compound	symmetry	theory	avg. Im ε_inter for λ from 800 to 2500 nm
Ga4MgLi	P-6m2	DFT-r2SCAN	12
Ga4IrRu3	Pmmm	DFT-r2SCAN	10
IrTa	Pmma	DFT-r2SCAN	46
La2SrSe3	Immm	r2SCAN+rVV10	6.5